Computed values

We ran DFT-PBEsol on Cl$_{10}$CoCs$_{6}$Zn (space group I$\bar{4}$2m) (-0.8% uniaxial strain along [110]) and found that its lattice constant a is 9.089 Å, its lattice constant c is 14.35 Å, its density is 3.577 g/cm³, its mean distance to the nearest neighbour is 2.768 Å, its shortest distance from Cl to its first shell of neighbours is 2.220 Å and its longest distance from Cl to its first shell of neighbours is 3.587 Å. We ran DFT-PBE on CdCoO$_{3}$ (space group P4/mmm) (at 2 GPa) and found that its magnetic moment is 0.46 μB per atom. We ran DFT-PBE on a 2D slab of PtSe$_{2}$ and found that its electron effective mass is 0.30 electron masses. We ran DFT-PBE on HfO$_{3}$Pb (space group P4mm) and found that its formation energy is -2.49 eV per atom.